hexagonal Y₂RhGa₃(101̄0) surface in P6₃/mmc, film thickness 4.7 Å; PBEsol; density of states N(E) averaged over approximately EF ± 0.2 eV 0.975 states/eV per atom
rhombohedral Ti₂Ni₃Cu₃ in R32, neutral antisite Ni on the Ti sublattice, relative to the pure elements, supercell of 32 atoms; PBEsol; E_f 2.0 eV
triclinic CuAuB₂S₄ in P1; HSE06 (remark: doubtful: it includes the strain energy of another functional's geometry); enthalpy of mixing ΔH_mix from the P21 end members CuBS₂ and AuBS₂ 5.179 meV atom⁻¹
rhombohedral Sc₇TaPt₂Pd₄Zn₂ in R3m, well-separated dopants; HSE06 (remark: doubtful: it includes the strain energy of another functional's geometry); pair interaction energy E_int (negative values indicate attraction) -0.451 eV
Ta11CdS24 in P-62m; HISS; density of states N(E) averaged over approximately EF ± 0.4 eV 0.375 states/eV per atom
Ti2WNi in Cmmm; PBEsol; mean atomic volume 14 Å³ per atom
tetragonal BaGa₃Al₄ in P4/mmm, Ge dopant on a Ga site (8-fold site), site fraction 1/24; r2SCAN; density of states N(E) averaged over approximately EF ± 0.4 eV 0.207 states/eV per atom
FeCoPd2P2 in P-4m2, Cl substituting for P, 1 in 8; r2SCAN; density of states N(E) averaged over approximately EF ± 0.4 eV 0.450 states/eV per atom
orthorhombic In₃Se₂(100) surface in Fdd2, film thickness 6.1 Å; r2SCAN; density of states N(E) averaged over approximately EF ± 0.2 eV 0.377 states/eV per atom
tetragonal La₅As₄Bi(110) surface in I4/mmm, film thickness 6.2 Å; PBEsol; vacuum work function 3.7 eV
BaAg2ZnF8 in P-1, neutral Ag vacancy, 36-atom cell, from the pure elements; PET-MAD-S 1.6 (machine-learned potential); E_f 2.0 eV
rhombohedral Be₂Zn₃Se₅ in R3m, neutral Se vacancy (site 4 of 5), supercell size: 40 atoms; HSE06; calculated width of the largest electronic gap close to EF 1.798 eV; calculated HOMO-LUMO gap 1.798 eV
trigonal Ta₃Mn₇FeAl in P3m1, neutral antisite Al on the Ta sublattice (next to 3 Al, 3 Fe, 9 Mn and 1 Ta), supercell size: 36 atoms; r2SCAN; mean outward displacement of first-shell atoms from the defect site -0.018 Å; largest host-atom relaxation distance 0.041 Å
orthorhombic TiSiGe(010) surface in Fdd2, film thickness 6.5 Å; PBEsol; vacuum work function 4.0 eV
orthorhombic BaZnGe in Cmcm; EV93; density of states N(E) averaged over approximately EF ± 0.4 eV 0.316 states/eV per atom
monoclinic La₃Ir₇Rh₂ in C2/m, Pd dopant on a Rh site, site fraction 1/6; HISS; density of states N(E) averaged over approximately EF ± 0.4 eV 0.545 states/eV per atom
NiAgCuAl4 in Pm; PBEsol; density of states N(E) averaged over approximately EF ± 0.4 eV 0.359 states/eV per atom; enthalpy of mixing ΔH_mix from the R3m end members Ag₂CuAl₄ and Ni₂CuAl₄ 30.64 meV atom⁻¹
tetragonal VSiTe in P4/nmm, Se dopant on a Te site, site fraction 1/8; r2SCAN+SOC (remark: doubtful: it includes the strain energy of another functional's geometry); ΔE_sub -0.5 eV
tetragonal InAl₂P₂As(100) surface in I4̄m2, film thickness 4.0 Å; HSE06; calculated Eg (direct) 2.822 eV
tetragonal Na₂HgSnSe₄ in I4̄, In dopant on a Hg site, site fraction 1/4; HSE06; ΔE_sub 0.1 eV
trigonal Ta₂TiSi₂C₅ in P3m1, B dopant on a C site (next to 4 Si), site fraction 1/15; HSE06; ΔE_sub 0.8 eV
tetragonal Cs₃CoCl₅ in I4/mcm, neutral Li at an interstitial site, supercell size: 36 atoms; PBEsol; calculated width of the largest electronic gap close to EF 0.606 eV; calculated HOMO-LUMO gap 0.000 eV
InNbO4 in P2/c, Sr substituting for Nb, 1 in 4; AM05 (remark: doubtful: it includes the strain energy of another functional's geometry); ΔE_sub 8.2 eV
tetragonal Ni₃AgAl₄ in P4/mmm, neutral Ni vacancy (site 2 of 2), supercell size: 32 atoms; r2SCAN; density of states N(E) averaged over approximately EF ± 0.4 eV 0.333 states/eV per atom
KAg2PSe4 in I-42m, (100) surface, 10.3 Å film; r2SCAN; E_vac − E_VBM 4.8 eV
orthorhombic MgY₃Pd₂CuAl₂ in Amm2, neutral antisite Mg on the Al sublattice, relative to the pure elements, supercell of 36 atoms; r2SCAN+SOC (remark: doubtful: it includes the strain energy of another functional's geometry); E_f 0.7 eV
SrGeN2 in P21/c, (001) surface, 7.9 Å film; r2SCAN; electron affinity χ 1.7 eV
TaFeCo4 in F-43m, Sc substituting for Ta, 1 in 4; PET-OMat-S (machine-learned potential); ΔE_sub -0.2 eV
ScTiSnN in P63mc, (10-10) surface, 13.7 Å film; HSEsol; vacuum work function 3.5 eV
hexagonal Tl₃CO₃F in P6₃/m, B dopant on a C site, site fraction 1/4; r2SCAN; cell length a 7.462 Å; unit cell dimension c 5.986 Å; avg. dopant–NN distance (3 neighbors) 1.374 Å; atomic volume change ΔΩ/Ω0 -1.833 %
trigonal CsLiTiF₆(112̄0) surface in P312, film thickness 10.6 Å; HSE06; E_surf 0.5 J/m²
tetragonal Fe₂Pd₃Au(110) surface in P4/mmm, film thickness 5.8 Å; LDA (remark: doubtful: it includes the strain energy of another functional's geometry); E_surf 2.3 J/m²